Computed values

LAK on r2SCAN geometries run on amorphous InGaZnO4 cooled from the melt at 270 K/ps, In atom (bonded to 5 O and 1 H; to 6 O without the defect; 1.83 Å from the defect) at interstitial H (charge -1; as H on metal; nearest metals Zn at 1.6 Å, In at 1.8 Å, Zn at 3.0 Å, Ga at 3.2 Å and In at 3.3 Å) (remark: such values missed their lab check, which had only other elements; a learned potential made the glass; usually not the lowest form at this charge; includes a lasting rearrangement of the glass) finished: quadrupole coupling C_Q of ¹¹⁵In = 166 MHz